Calculated properties

Calculations on RbLiGeF6 [P312, #149] with r²SCAN yield an electron band mass of 0.69 m0.
Calculations on CO2 [Pa-3, #205] (at 4 GPa) with r2SCAN+D4 yield an electron band mass of 0.80 m0.
Calculations on C4H6O2 [Fdd2, #43] with r2SCAN+D3(BJ) yield an electron band mass of 1.67 m0.
With HSE, we obtain for Ag2YGaGeO6 [C2, #5] an electron band mass of 0.46 m0.
With optB88-vdW, we obtain for KMgIrCl6 [P312, #149] (on the lattice of RbMgIrCl6) (remark: doubtful) an electron band mass of 3.42 m0.
With rev-vdW-DF2, we obtain for CuC2N3 [Cmcm, #63] (+1% uniaxial strain along [001]) an electron band mass of 0.38 m0.
With LDA, we obtain for AsOF [P21] an electron band mass of 0.96 m0.
With WC, we obtain for FeAsP [P2/m, #10] (remark: doubtful: the gap is so narrow that the bands may be inverted) an electron band mass of 1.23 m0.